DFT results

formula & space group & system & functional & remark & principal ¹⁴N hyperfine value (smallest in size) [MHz] & principal ¹⁴N hyperfine value (middle in size) [MHz] & principal ¹⁴N hyperfine value (largest in size) [MHz] & core-polarization part of the isotropic ¹⁴N hyperfine coupling [MHz] \\
\hline
wurtzite AlN & P6₃mc & Y_{Al}-Nᵢ complex, charge +2, spin 1/2, about C1 symmetry, nucleus: N with 1 N at 1.19 Å, 1 Al at 1.88 Å and 1 Y at 2.35 Å, part of the defect and with the most spin & HSE06 & - & -12.4 & -15.3 & 76.8 & -30.7 \\
β-Si₃N₄ & - & C_{Si}-Ti_{Si} complex, charge -3, spin 1/2, about C1 symmetry, nucleus: N with 1 C at 1.43 Å, 1 Si at 1.70 Å and 1 Ti at 1.91 Å, 1.91 Å from the atom with the most spin & HSE06 & - & -4.46 & -5.42 & -6.99 & 1.31 \\
BN & F-43m & Cr on B's site, charge +1, spin 1, about Td symmetry, nucleus: N with 3 B at 1.56 Å and 1 Cr at 1.77 Å, 1.77 Å from the atom with the most spin, mean of 4 alike & HSE06 & - & -3.22 & -3.22 & -6.64 & 1.24 \\
wurtzite GaN & - & Sr_{Ga}, charge 0, spin 1/2, about Cs symmetry, nucleus: N with 3 Ga at 1.96 to 1.98 Å and 1 Sr at 2.32 Å, with the most spin & HSE06 & - & -6.38 & -6.42 & 105 & -38.0 \\
rocksalt MgO & - & N_{O}-V_{O} complex, charge +2, spin 1/2, about C2 symmetry, nucleus: N with 6 Mg at 2.07 to 2.22 Å, part of the defect and with the most spin & HSE06 & - & -22.5 & -24.4 & 84.0 & -36.0 \\
InGaZnO₄ & P2/m & N_{O}-N_{O} complex, Ga and Zn ordered in rows, charge +2, spin 1, on the O site with 2 Ga and 2 Zn at a mean 1.99 Å and the O site with 3 In and 1 Zn at a mean 2.12 Å, about C1 symmetry, nucleus: N with 1 N at 1.29 Å, 1 Zn at 2.01 Å and 1 In at 2.22 Å, part of the defect and with the most spin & HSE06 & the ground state is unsure & -9.15 & 20.9 & 40.3 & -25.7 \\